Computed values

## NiP₂Si in P3m1, no. 156, Ge_Si, 1 of 9 replaced
DFT (LDA) results
density of states N(E) averaged over approximately EF ± 0.4 eV: 0.375 states/eV per atom